First-principles data

| Crystal | Space group | Case | Method | Result |
|---|---|---|---|---|
| trigonal TiMo3S4Te4 | P3m1, trigonal | -1% uniaxial deformation along [11-20] | LDA | D(E) averaged from about 0.4 eV below to about 0.4 eV above EF 0.319 states/eV per atom |
| orthorhombic MnAlSn | Pnma, orthorhombic | - | r2SCAN | calculated minimum direct energy gap 0.880 eV |
| orthorhombic platinum digermanide | Pnnm, orthorhombic | - | PBEsol | λe-ph 0.409; electronic mean free path at T = 300 K 7.560 nm |
| Sn2PbGeSe2Te2 | Pm | +1.6% biaxial strain in the (001) plane | r2SCAN+rVV10 | lowest ω_opt(Γ) (< 0 if imaginary) 24.57 cm⁻¹ |